First-principles data

1. Ba$_3$La$_4$O$_9$ (space group R3, rhombohedral), (02$\bar{2}$7) face: r2SCAN surface energy 0.73 J/m²
2. ScCrC$_2$ (space group Pmmn, orthorhombic), (021) face: r2SCAN surface energy 2.20 J/m²
3. Ca2Ga2SiO6(OH)2 (space group I-42m), (100) surface: r2SCAN+rVV10 surface energy 1.14 J/m²
4. Al$_2$SiSe (space group I$\bar{4}$2d, tetragonal), (101) face: r2SCAN+rVV10 (remark: may be polar) surface energy 1.03 J/m²
5. Sb(N3)Cl4 (space group P21/c), (011) surface: r2SCAN+rVV10 surface energy 0.10 J/m²
6. ScRh$_6$P$_4$ (space group P$\bar{6}$, hexagonal), (21$\bar{3}$1) face: r2SCAN surface energy 1.62 J/m²
7. Na$_7$Cd$_2$ (space group P$\bar{3}$m1, trigonal), (01$\bar{1}$1) face: r2SCAN+rVV10 surface energy 0.33 J/m²
8. ZrGeO4 (space group I41/a), (114) surface: r2SCAN+rVV10 surface energy 1.58 J/m²
9. Tc$_5$Si$_3$ (space group I4/mcm, tetragonal), (112) face: r2SCAN surface energy 2.34 J/m²
10. CaCuSi$_2$ (space group Cmcm, orthorhombic), (111) face: r2SCAN surface energy 0.99 J/m²
11. Tc$_3$Fe$_{13}$ (space group Amm2, orthorhombic), (010) face: r2SCAN surface energy 2.58 J/m²
12. ordered GaSb$_{0.75}$As$_{0.25}$ (space group P$\bar{4}$3m, cubic), (100) face: r2SCAN+rVV10 surface energy 0.91 J/m²
13. Mg2Ni2Ga (space group C2/c), (111) surface, no spin: r2SCAN surface energy 1.33 J/m²
14. MnAu$_2$ (space group I4/mmm, tetragonal), (211) face: r2SCAN surface energy 1.24 J/m²
15. ZrSb (space group P2$_1$3, cubic), (201) face: r2SCAN+rVV10 surface energy 1.43 J/m²
16. AgZn$_2$GaS$_4$ (space group Pmn2$_1$, orthorhombic), (120) face: r2SCAN surface energy 0.42 J/m²